formula	space group	system	functional	remark	result
clean (111) surface of copper in comparison with amorphous SiO2 bearing 4.1 OH per square nanometer	-	initial uptake of bis(cyclopentadienyl)cobalt after the inhibitor butanethiol (100 Pa; a full layer wherever it stays), precursor at 10 Pa	transition-state theory on rev-vdW-DF2//r2SCAN+rVV10 (no better than guessing on published processes)	this method missed its lab check on sticking probabilities; first steps on ideal surfaces, not a film's selectivity; one patch of a glass that a learned potential made; the slab has a lower form; this approach missed its lab check on selectivity; uptake on Cu(111) is rough	log10 of the uptake rate on Cu(111) over that on SiO2 (150 °C) -28.1; log10 of the uptake rate on Cu(111) over that on SiO2 (250 °C) -23.7
a-InGaZnO4 (low density, 5.53 g/cc)	-	O atom (bonded to 2 In and 1 Ga; 3.74 Å from the defect) at an O vacancy holding one H (charge +1; as H on metal; the missing O was bonded to 2 In and 1 Ga; nearest metals Ga at 2.0 Å, In at 2.1 Å, In at 2.7 Å, Ga at 3.0 Å and Zn at 3.3 Å)	r²SCAN	not checked against measurements; a learned potential made the glass; without the cell's charged background, about 0.2 eV higher per unit of positive charge; with the core hole its sign may differ	initial-state O 1s binding-energy shift (relative to its element's mean in the defect-free film) 0.08 eV; initial-state O 1s binding-energy shift (relative to the same atom without the defect) 0.14 eV
amorphous 2:1:3 indium-gallium-zinc oxide	-	In atom (bonded to 5 O; to 6 O without the defect; 2.45 Å from the defect) at an O vacancy (charge +2; the missing O was bonded to 2 In, 1 Ga and 1 Zn; nearest metals In at 2.4 Å, In at 2.5 Å, Zn at 2.6 Å, Ga at 2.8 Å and Zn at 2.9 Å)	LAK on r2SCAN geometries	such values missed their lab check, which had only other elements; a learned potential made the glass	quadrupole coupling C_Q of ¹¹⁵In -183 MHz
Ni2Zn3Si	Fd-3m	r2SCAN structure	GGA-PBEsol	-	product ρλ of resistivity and mean free path (constant mean free path) 12.7 ×10⁻¹⁶ Ω m²
the gas-phase reaction Sb(iPr)Cl2 → SbCl2 + iPr	-	-	a collision-limit estimate on CCSD(T)//PBE0-D3(BJ)	not checked against measurements	log10 of an upper bound on the high-pressure rate constant in s⁻¹ (200 °C) -6.0; log10 of an upper bound on the high-pressure rate constant in s⁻¹ (300 °C) -1.5; log10 of an upper bound on the high-pressure rate constant in s⁻¹ (400 °C) 1.6
(3-aminopropyl)triethoxysilane adsorbed on amorphous SiO2 with 4.1 Si-CH3 per nm²	-	coverage 0.69 per nm², intact	r2SCAN+rVV10	one small patch, and a learned potential made the glass	net Bader charge on the adsorbate 0.02 e; vacuum level shift on adsorption -0.23 eV
bare Mo(110) versus amorphous SiO2 with 4.1 OH per nm²	-	initial uptake of MoCl5 after the inhibitor bis(dimethylamino)dimethylsilane (100 Pa; a full layer wherever it stays), precursor at 10 Pa	transition-state theory on r2SCAN+rVV10 (no better than guessing on published processes)	this method missed its lab check on sticking probabilities; first steps on ideal surfaces, not a film's selectivity; one patch of a glass that a learned potential made; the slab has a lower form; this approach missed its lab check on selectivity; uptake on Mo(110) is rough	log10 of the uptake rate on Mo(110) over that on SiO2 (250 °C) 6.8
Ge(001)-2x1:H	-	reaction SiH2(g) + H* → SiH3* (insertion in a surface bond) at a surface Ge atom, 2.56 nm² cell	ωB97M-V//r2SCAN+rVV10	not checked against measurements; a structure isn't fully relaxed	reaction energy (from the separated reactants to the product) -2.82 eV